Task: estimate the r2SCAN result for Ir3S2Te4 in C2/m.
Answer: atomic volume 22 Å3/atom

Q: What does r2SCAN give for Rb3Ag2HAs4O14 in P-1?
A: The a-axis electron effective mass is 0.95 m0.